Simulation summary

compound	system	theory	remark	IE (higher-E_vac face) [eV]	ionisation energy I measured to the lower of the slab's two vacuum levels [eV]	electron affinity referenced to the higher of the slab's two vacuum levels [eV]	EA (lower-vacuum-level face) [eV]	calculated bandgap energy (counting any surface states) [eV]
vacuum-separated ZrO2 (001) slab containing 6 cation layers and constructed from the monoclinic structure (space group P21/c)	2×1 surface cell, unpassivated surfaces, 2 Y_Zr and 1 V_O per 54 Å² supercell, dopants in the central layers of the slab	r2SCAN+rVV10	not checked against measurements; the doped film is only metastable; the k-mesh can miss a band edge	8.15	8.09	4.16	4.11	4.0